compound & space group & theory & remark & result \\
\hline
In$_2$S$_4$Sr & Cmcm & DFT-r2SCAN & - & mean Bader basin volume (Sr) 18.1 Å³; mean Bader basin volume (In) 15.6 Å³; mean Bader basin volume (S) 27.6 Å³ \\
CuPd$_2$Pt$_4$ & C2/m & DFT-r2SCAN & metallic, and in good metals electrons carry most of the heat & bulk over shear modulus 3.59; longitudinal sound speed 4.30 km/s; transverse sound speed 1.94 km/s; mean sound speed 2.18 km/s; Debye temperature 265 K; minimum lattice thermal conductivity 0.76 W/(m K) \\
AgIn$_3$Se$_8$Sn$_2$ & R3m & r2SCAN+rVV10 & - & states at Fermi level with spin-orbit coupling 0.18 per eV per atom \\
Na$_3$Pu$_2$S$_6$Sc & C2/m & DFT-r2SCAN & - & mean Bader basin volume (Na) 9.4 Å³; mean Bader basin volume (Sc) 10.5 Å³; mean Bader basin volume (Pu) 20.2 Å³; mean Bader basin volume (S) 32.1 Å³ \\